Computed values

formula, symmetry, functional, remark, cell volume per atom [Å3/atom]
Ti3Cu2In3, P-62m, DFT (r2SCAN), doubtful, 17